RaSn₂ [P-3m1] by HSE06 with spin-orbit coupling -> signed inversion gap at the HSE06 level (positive if normal, negative if inverted) -1.54 eV
Sn₂O [Imma] by HSE06 with spin-orbit coupling -> signed inversion gap at the HSE06 level (positive if normal, negative if inverted) -0.31 eV
Sr₂Pb [Pnma] by HSE06 with spin-orbit coupling -> signed inversion gap at the HSE06 level (positive if normal, negative if inverted) 0.10 eV, Eg (HSE06+SOC) 0.10 eV, HSE06 topological band gap 0.00 eV
HfSe₃ [P2₁/m] by HSE06 with spin-orbit coupling -> signed inversion gap at the HSE06 level (positive if normal, negative if inverted) 1.10 eV, Eg (HSE06+SOC) 0.49 eV, HSE06 topological band gap 0.00 eV